Calculated properties

Calculations on HgZn₄SeTe₄ (I4mm, #107) with LDA yield a DOS within ~0.2 eV of EF of 0.264 states/eV per atom.

With mBEEF, we obtain for Co₄Sc₅Si (P4/mmm, #123) a DOS within ~0.2 eV of EF of 0.324 states/eV per atom and a maximum spin magnetic moment on a single atom of 1.221 μ_B.